DFT results

compound, case, theory, remark, result
4H-SiC/SiO2 heterostructure formed on the polar faces, C atom (bonded to 4 Si at 1.87 to 1.88 Å; 3.2 Å from the defect's centre; 3.8 Å into the 4H-SiC from the interface at the Si face (0001) of 4H-SiC) at a C vacancy (charge 0; 6.4 Å into the 4H-SiC from the interface at the Si face (0001) of 4H-SiC) in a stack, HSE06, one small model of the interface, ground-state intrinsic atomic orbital (IAO) charge on the carbon atom -1.05 e
"amorphous mixed oxide of indium, gallium and zinc in the atomic proportions 1:2:1", "Ga atom (bonded to 4 O; to 5 O without the defect; 2.07 Å from the defect) at an O vacancy with two H 2.2 and 4.7 Å away (charge +2; as one H on metal and a hydroxyl; the missing O was bonded to 2 In, 1 Ga and 1 Zn; the metals nearest to the vacant site are Zn at 2.0 Å, Ga at 2.1 Å, In at 2.5 Å, In at 2.9 Å and Ga at 3.2 Å)", r2SCAN, "not checked against measurements; a learned potential made the glass; without the cell's charged background, about 0.2 eV higher per unit of positive charge; with the core hole its sign may differ", Ga 1s XPS binding energy shift (initial-state approximation) referenced to the mean of all Ga sites in the defect-free film 0.35 eV; initial-state chemical shift of the Ga 1s XPS binding energy from the same atom's defect-free value 0.10 eV